Compound, Space group, System, Functional, Remark, Substitutional energy [eV]
monoclinic AsBeGeP, "Cc, no. 9", "Si incorporated on the P sublattice (Si_{P}), 1 in 8", MACE-MPA-0+D3(BJ) (machine-learned potential), -, 1.20
monoclinic tantalum triselenide, "P21/m, no. 11", "Y incorporated on the Ta sublattice (Y_{Ta}) (site 2 of 2), 1 in 8", r2SCAN+rVV10, -, -1.27
stannite CuZn2InS4, I-42m, "Ga substituting for Zn, 1 in 8", r2SCAN+D3(BJ)-ATM+SOC, -, 1.66
orthorhombic ordered In0.5Ga0.5As0.625Sb0.375, "Amm2, no. 38", "Te incorporated on the Sb sublattice (Te_{Sb}) (site 2 of 2), 1 in 6", vdW-DF3-opt1, doubtful: it includes the strain energy of another functional's geometry, -0.10
AlB2-type yttrium diboride, -, "Nb incorporated on the Y sublattice (Nb_{Y}), 1 in 18", vdW-DF-cx, doubtful: it includes the strain energy of another functional's geometry, -0.52
tetragonal MoNbRu6, "P4/mmm, no. 123", "Zr incorporated on the Nb sublattice (Zr_{Nb}), 1 in 4", PBEsol, -, -0.06
orthorhombic Ba2Ge3PdZn4, "C222, no. 21", "In incorporated on the Zn sublattice (In_{Zn}) (site 1 of 3), 1 in 12", MACE-MPA-0 (machine-learned potential), -, 0.09
monoclinic CaNi8Y3, "Cm, no. 8", "Zn incorporated on the Ni sublattice (Zn_{Ni}) (site 3 of 4), 1 in 24", r2SCAN, -, -0.12
trigonal AsGaIn2P2, "P-3m1, no. 164", "Se incorporated on the As sublattice (Se_{As}), 1 in 4", r2SCAN+rVV10, -, -1.20
Cu2ZnGeTe4, I-4, "Ga substituting for Zn, 1 in 4", optB88-vdW, doubtful: it includes the strain energy of another functional's geometry, 0.29
tetragonal CuSTl, "P4/nmm, no. 129", "Pd incorporated on the Cu sublattice (Pd_{Cu}), 1 in 8", optB88-vdW, doubtful: it includes the strain energy of another functional's geometry, 0.25
tetragonal BaMn4P4Y, "P4/mmm, no. 123", "Sb incorporated on the P sublattice (Sb_{P}) (4-fold site), 1 in 16", PBEsol, -, 1.77
orthorhombic C2N4Nb5W, "Imm2, no. 44", "Ta incorporated on the Nb sublattice (Ta_{Nb}) (site 1 of 3), 1 in 10", HSE06, -, -0.03
L10 FeNi, "P4/mmm, no. 123", "Nb incorporated on the Ni sublattice (Nb_{Ni}), 1 in 16", BEEF-vdW, doubtful: it includes the strain energy of another functional's geometry, 0.64
monoclinic ordered W0.5Mo0.5Pt, "Pm, no. 6", "Ta incorporated on the Mo sublattice (Ta_{Mo}) (next to 2 Mo, 8 Pt and 2 W), 1 in 8", r2SCAN, -, -0.64
ClSbSe, -, "S incorporated on the Se sublattice (S_{Se}) in a sheet, 1 in 10", HSE06, doubtful: it includes the strain energy of another functional's geometry, 0.05
orthorhombic ordered Sr0.5Ca0.5SnO3, "Pmn21, no. 31", "N incorporated on the O sublattice (N_{O}) (site 4 of 4), 1 in 24", SevenNet-l3i5 (machine-learned potential), -, 4.98
CaH2PbO2Br2, Cm, "Cl substituting for Br (site 2 of 2), 1 in 8", BEEF-vdW, doubtful: it includes the strain energy of another functional's geometry, -0.32
ScAuZnIn, F-43m, "Ga substituting for Zn, 1 in 8", r2SCAN+SOC, doubtful: it includes the strain energy of another functional's geometry, 0.22
tetragonal Nb5Se4, "I4/m, no. 87", "Ag incorporated on the Nb sublattice (Ag_{Nb}) (7-fold site), 1 in 15", PBEsol, -, 1.65
hexagonal AlC2Hf4Se, "P-6m2, no. 187", "Te incorporated on the Se sublattice (Te_{Se}), 1 in 4", PBEsol, -, 1.81
rhombohedral Rh2Sn4Zn, "R-3m, no. 166", "Cu incorporated on the Zn sublattice (Cu_{Zn}), 1 in 4", r2SCAN+SOC, -, 0.27
Hf2Cu2Ga, P4/mbm, "Sn substituting for Ga, 1 in 6", PBEsol, -, -0.15
L10 AuCu, P4/mmm, "In substituting for Au, 1 in 16", PBEsol, -, 0.01
hexagonal ordered Mg2PtIn0.5Al0.5, "P-6m2, no. 187", "Cd incorporated on the In sublattice (Cd_{In}), 1 in 4", HSE06, doubtful: it includes the strain energy of another functional's geometry, 0.66
NTi2Zn MAX phase, -, "Sb incorporated on the Zn sublattice (Sb_{Zn}), 1 in 8", r2SCAN, -, -1.16
cubic barium yttrium oxide, "Fd-3m, no. 227", "Ca incorporated on the Ba sublattice (Ca_{Ba}), 1 in 8", r2SCAN, -, -0.45
tetragonal ScTeZr, "P4/nmm, no. 129", "W incorporated on the Sc sublattice (W_{Sc}), 1 in 8", mBEEF, doubtful: it includes the strain energy of another functional's geometry, 3.89
hexagonal S2Te2VW, "P-6m2, no. 187", "Sb incorporated on the vanadium sublattice (Sb_{V}), 1 in 4", r2SCAN+D3(BJ), -, 3.03
A15 GeMo3, "Pm-3n, no. 223", "Fe incorporated on the Mo sublattice (Fe_{Mo}), 1 in 24", r2SCAN, -, 0.94
IrB, P63/mmc, "Al substituting for B, 1 in 16", vdW-DF3-opt1, doubtful: it includes the strain energy of another functional's geometry, 0.79
D011 nickel trialuminide, -, "Sn incorporated on the Ni sublattice (Sn_{Ni}), 1 in 8", PBEsol, doubtful, 3.51